Within r2SCAN meta-GGA, CoAl (Pm-3m) (in uniaxial strain normal to (100), lateral lattice held) (remark: run without spin, though a magnetic state lies lower at the highest stress) is found to have a strain energy at 1.2% tensile strain of 1.5 meV/atom, a strain energy at 3% tensile strain of 9.4 meV/atom, a strain energy at 6% tensile strain of 34.8 meV/atom, a strain energy at 9% tensile strain of 72.3 meV/atom, a strain energy at 12% tensile strain of 119.2 meV/atom and a strain energy at 15% tensile strain of 173.9 meV/atom. Within optB86b-vdW on r²SCAN geometries, Bi diffusing by the vacancy mechanism in Mo3Si (Pm-3n) (substitutional on the Mo site, paired with V_Mo) (remark: not checked against measurements) is found to have a solute–vacancy binding enthalpy at 0 K (positive when the pair is bound) of 2.19 eV. A C atom (in C6H16N2Ti; bonded to 3 H and C; one of 2 alike) of the adsorbed product of the step O-H* + O-Ti(NEtMe)3* → (O)2Ti(NEtMe)2* + HNEtMe (earlier: Ti(NEtMe)4 binds at O-H and loses NEtMe as HNEtMe) on hydroxylated (001) face of anatase-phase TiO2 bearing 4.7 terminal OH groups per square nanometer (surface concentration Γ = 0.78 nm⁻²) was studied in PBEsol ΔSCF on r²SCAN+rVV10 geometries (remark: its lab check passed, but had no case like this; the real surface's full reconstruction is left out; the product may have lower forms), where its C 1s core-level binding energy (CLBE, from the surface's pre-adsorption vacuum level, aligned to one measured peak) equals 290.29 eV. An O atom (bonded to 2 In and 2 Zn; 3.46 Å from the defect) at an O vacancy (charge 0; the missing O was bonded to 2 In, 1 Ga and 1 Zn; nearest metals In at 1.7 Å, Zn at 1.9 Å, Ga at 2.1 Å, In at 2.7 Å and Zn at 3.7 Å) in amorphous mixed oxide of indium, gallium and zinc in the atomic proportions 2:1:3 was studied in HSE06 on r²SCAN geometries (remark: such values missed their lab check; a learned potential made the glass), where its nuclear quadrupole coupling constant C_Q of ¹⁷O equals 3.37 MHz. Within LAK on r²SCAN geometries, an O atom (bonded to 3 In and 1 Zn; 2.36 Å from the defect) at an O vacancy (charge +2; the missing O was bonded to 2 In and 1 Zn; nearest metals In at 2.4 Å, In at 2.4 Å, Zn at 2.7 Å, Zn at 3.0 Å and Zn at 3.4 Å) in amorphous In-Zn-O with In:Zn = 1:3 (remark: such values missed their lab check; a learned potential made the glass) is found to have a nuclear quadrupole coupling constant C_Q of ¹⁷O of 3.52 MHz. Within HSE06 on r²SCAN geometries, a Ga atom (bonded to 4 O; 3.89 Å from the defect) at an O vacancy (charge +2; the missing O was bonded to 3 In; nearest metals In at 2.4 Å, In at 2.6 Å, In at 2.8 Å, In at 2.8 Å and Ga at 2.9 Å) in amorphous In-Ga-O with In:Ga = 3:1 (remark: such values missed their lab check; a learned potential made the glass) is found to have a NQCC C_Q for Ga-71 of 14.5 MHz. gaseous IrCl3(OH) (name: trichloro(hydroxo)iridium) was studied in G0W0@ωB97X-D3(BJ)//ωB97X-D3(BJ) (remark: not checked against measurements), where its BE of occupied level 1 (levels counted from the highest, degeneracies grouped) equals 10.7 eV, its BE of occupied level 2 (levels counted from the highest, degeneracies grouped) equals 11.0 eV, its BE of occupied level 3 (levels counted from the highest, degeneracies grouped) equals 11.0 eV, its BE of occupied level 4 (levels counted from the highest, degeneracies grouped) equals 11.0 eV, its BE of occupied level 5 (levels counted from the highest, degeneracies grouped) equals 11.3 eV and its BE of occupied level 6 (levels counted from the highest, degeneracies grouped) equals 11.6 eV. Within RPBE on r²SCAN geometries, a knocked-on sulfur atom in MoS2 (2H polytype, bonded to 3 Mo, 150-atom cell at 0 K, r2SCAN+rVV10 lattice, recoil about 3° off [0001] and 47° from a bonded neighbour, impact parameter 0.2 Å to the S atom 3.1 Å ahead, single trajectory at 32.6 eV recoil energy) (remark: not checked against measurements) is found to have a total formation energy of the relaxed residual defects of 6.48 eV. Within ωB97M-V/SMD//B3LYP-D4, the aqueous-phase oxidation of the silicon–germanium bond in SiH(GeH3)2-GeH3 (a model cluster for SiGe) using H2O2 as the oxidant along with HF (multi-step oxidation pathway, 3 extra explicit waters, 1 mol L⁻¹ pre-associated etchant) (remark: this method missed its lab check) is found to have a Gibbs free energy of association of the separated reactants into the reactant complex at 25 °C of 24.2 kJ/mol, a free energy of TS1 with respect to the isolated reactants at 25 °C (Si–O formation with 2 H transfers) of 126.8 kJ/mol, a ΔG(separated reactants → intermediate adduct) at 25 °C of 126.5 kJ/mol, a relative Gibbs energy of transition state 2 (separated reactants = 0), Ge–O formation with Si–Ge and O–O cleavage and 2 H transfers, 25 °C of 138.2 kJ/mol and a relative Gibbs energy of the post-reaction complex (25 °C, separated reactants as zero) of -395.0 kJ/mol. A Si atom (in C8H21N2Si; bonded to H and 2 N, and to O and Cu of the surface) of reacted SiH2(NEt2)2 (split into C8H21N2Si (on Cu and O) and H (on Cu)) on bare (111) face of Cu2O (surface concentration Γ = 0.81 nm⁻²) was studied in r²SCAN+rVV10 (remark: another termination may be more stable; the surface is metastable, as it has a lower form; includes a rearrangement of the slab; other products may be lower), where its length of the Si–H bond equals 1.53 Å, its shortest Si–N bond length equals 1.70 Å, its distance from Si to its farthest bonded N neighbor equals 1.81 Å, its adsorbate–surface Si–O bond length equals 1.62 Å, its adsorbate–surface Si–Cu bond length equals 2.70 Å and its vertical offset Δz from the highest non-H atom of the pre-adsorption surface equals 1.3 Å. The Fe_{i} defect in 2H-MoTe2 was studied in DD-RSH-CAM (remark: a lower state may be missing; this method missed its lab check), where its maximum stable charge state, q_max equals 2 e and its lower end of the stable charge-state range equals -1 e. Within r²SCAN+rVV10, (001)-oriented polar orthorhombic Hf0.5Zr0.5O2 (space group Pca2_1) between short-circuited (110)-oriented tungsten electrodes (8 cation monolayers, chemically ordered alloy, epitaxially strained bcc W, ideal abrupt monodomain, nonpolar reference cubic fluorite, Ru substituted for the electrode metal in the plane next to the film at the top interface, P pointing toward the bottom, away from the top interface) (remark: not checked against measurements) is found to have a polarization along the film normal for the mid-film structure at zero electric field, with respect to cubic fluorite of 55.6 μC/cm2, a mid-film electric displacement of 55.9 μC/cm2, an out-of-plane strain at the film centre with respect to bulk constrained to the same in-plane lattice of -0.2 % and a bulk-averaged out-of-plane polar cation–anion offset Δz_bulk of 0.29 Å. Cleavage through a sheet of interstitial H in the (100) plane of Fe (Im-3m) (3.22 H per nm² or 1 per 4 primitive cells of the plane, neutral cell, cut between atomic planes 1.39 Å apart) was studied in DFT (PBEsol), where its unrelaxed E_sep (opening δ = 2.2 Å) equals 5.272 J m-2 and its decohesion energy for complete rigid separation equals 5.955 J m-2. Within DD-PBE0 on HSE06 geometries, a nearest-neighbor Au_{Si}–Fe_{i} pair in Si (charge -1, spin 2, about Cs symmetry, nucleus: Si with 3 Si at 2.33 to 2.34 Å, 1 Au at 2.41 Å and 1 Fe at 2.88 Å, 2.88 Å from the atom with the most spin) (remark: the ground state is unsure; the isotropic part lacks core polarization) is found to have a ²⁹Si Fermi contact term of -14.0 MHz and an axial spin-dipolar term b of the ²⁹Si A-tensor (A∥ = a_iso + 2b) of -1.30 MHz. C on O's site next to Ge on Zr's site in monoclinic ZrO2 (P21/c) (charge +1, spin 1/2, on the O site with 4 Zr at a mean 2.21 Å, about C1 symmetry, nucleus: Zr with 7 O at 2.01 to 2.43 Å, 3.39 Å from the atom with the most spin) was studied in DD-PBE0 on HSE06 geometries (remark: this charge is never the stable one), where its ⁹¹Zr nuclear quadrupole coupling constant (NQCC) equals -39.7 MHz and its site spin magnetisation (Voronoi-cell integration) equals 0.007 electrons. Within r²SCAN+rVV10, the band of the bend of OH bonded to two Hf (the 3rd highest in wavenumber of 4 such; one mode per cell) at the reacting site after the step (O)2HfCl2* + H2O → (O)2HfCl(OH)* + HCl (earlier: HfCl4 binds at O-H and loses Cl as HCl, then the grafted group loses Cl as HCl to another O-H) on hydroxylated m-HfO2(-111) surface (OH coverage: 2.3 nm⁻² terminal, 2.3 nm⁻² bridging) (in-plane cell area of 1.3 nm²) (remark: not checked against measurements; the product may have lower forms) is found to have an IR intensity per cell from the dynamic dipole normal to the surface of 0.3 km/mol.